Simulation summary

MgCdSc3Ag (space group I4/mmm)
functional: rSCAN
remark: doubtful: it includes the strain energy of another functional's geometry
energy of mixing from Mg2Sc3Ag and Cd2Sc3Ag in the P4/mmm structure: -7.395 meV/atom